Relaxed structures from a DFT study of SiH2I2 adsorbed on bare β-Si3N4(0001)

They can include metastable forms and reference structures, such as a clean host or a free molecule. Learned potentials proposed many of the starting structures, and made any amorphous part.

A slab (H20I2N60Si46), relaxed in r2SCAN+rVV10 with the first 60 atoms held:
128
Lattice="13.1581 0 0 -6.5791 11.3953 0 0 0 28" pbc="T T F"
H 10.907 0.976 5
H 6.859 1.361 5
H 1.971 1.461 5
H 4.328 4.775 5
H 0.28 5.159 5
H 8.55 5.26 5
H -2.251 8.573 5
H 6.859 8.957 5
H 1.971 9.058 5
H 4.546 1.866 5.36
H -0.657 2.727 5.36
H 9.268 3.005 5.359
H -2.033 5.664 5.36
H 5.922 6.525 5.36
H 2.689 6.803 5.359
H 4.546 9.463 5.36
H -0.657 10.323 5.36
H -3.89 10.602 5.359
N 8.772 0 6.197
Si 10.487 0.212 6.197
Si 7.731 1.379 6.197
Si 1.52 2.207 6.197
N -0.203 2.392 6.197
N 4.609 2.426 6.197
N 8.752 2.779 6.197
N 2.193 3.798 6.197
Si 3.908 4.011 6.197
Si 1.152 5.177 6.197
Si 8.099 6.006 6.197
N -1.97 6.225 6.197
N 6.376 6.191 6.197
N 2.173 6.577 6.197
N -4.386 7.597 6.197
Si -2.672 7.809 6.197
Si 7.731 8.975 6.197
Si 1.52 9.804 6.197
N -0.203 9.989 6.197
N 4.609 10.023 6.197
N -4.406 10.375 6.197
N 4.386 0 7.649
N 10.985 1.02 7.649
N 1.97 1.372 7.649
N 6.782 1.406 7.649
Si 5.059 1.591 7.649
Si -1.152 2.42 7.649
Si 9.251 3.586 7.649
N -2.193 3.799 7.649
N 4.406 4.818 7.649
N 0.203 5.205 7.649
N 8.549 5.171 7.649
Si -1.52 5.389 7.649
Si 5.427 6.218 7.649
Si 2.672 7.384 7.649
N 4.386 7.597 7.649
N -2.173 8.617 7.649
N 1.97 8.969 7.649
N 6.782 9.003 7.649
Si 5.059 9.188 7.649
Si -1.152 10.017 7.649
Si -3.908 11.183 7.649
N 8.757 0.006 9.123
Si 10.491 0.186 9.068
Si 7.737 1.419 9.111
Si 1.497 2.22 9.064
N -0.224 2.36 9.105
N 4.642 2.42 9.121
N 8.735 2.824 9.111
N 2.204 3.809 9.121
Si 3.932 4.005 9.122
Si 1.171 5.205 9.068
Si 8.07 6.003 9.073
N -1.925 6.219 9.109
N 6.348 6.154 9.107
N 2.169 6.615 9.111
N -4.385 7.598 9.12
Si -2.656 7.78 9.07
Si 7.745 8.998 9.07
Si 1.492 9.809 9.07
N -0.233 9.965 9.111
N 4.646 10.012 9.11
N -4.419 10.413 9.107
N 10.903 1.03 10.526
N 2.025 1.442 10.533
N 0.231 5.126 10.527
N 8.633 5.237 10.531
N -2.242 8.625 10.541
N 6.823 8.939 10.541
N 2.017 9.035 10.539
N 6.797 1.385 10.608
Si 5.069 1.555 10.572
Si -1.176 2.399 10.623
Si 9.27 3.599 10.63
N -2.178 3.797 10.566
N 4.406 4.771 10.625
Si -1.494 5.37 10.622
Si 5.426 6.213 10.634
Si 2.669 7.411 10.632
N 4.386 7.592 10.588
Si 5.085 9.175 10.635
Si -1.163 9.995 10.626
Si -3.932 11.206 10.617
N -2.202 11.385 10.593
Si 1.305 2.386 11.747
Si 1.355 5.26 11.783
Si 7.978 6.169 11.779
Si -2.667 7.572 11.796
Si -5.192 9.057 11.789
Si 1.349 9.976 11.78
Si 3.875 11.37 11.771
Si 7.887 1.509 11.969
N -0.267 2.347 12.032
N 4.512 2.351 12.042
N 8.784 2.844 12.026
N -1.912 6.184 12.037
N 6.406 6.294 11.992
N 2.161 6.621 12.021
N -0.237 9.989 12.029
N 4.659 9.999 12.033
N -4.402 10.431 12.034
Si 3.921 3.99 12.091
N 8.794 0.002 12.224
N 2.156 3.796 12.213
N -4.336 7.615 12.264
H -2.288 11.354 13.284
Si 4.463 1.396 13.473
I 4.505 5.008 14.233
I 6.798 1.527 14.421
H 3.585 1.983 14.5
